RPBE predicts that Mn_2 on O-terminated TiN(111), O filling every site of the next N layer (non-reacted adsorption configuration) (remark: the same calculation in r2SCAN+rVV10 missed its lab check; an idealized termination) has an energy of the heaped or upright form less the flat-lying form of 0.54 eV.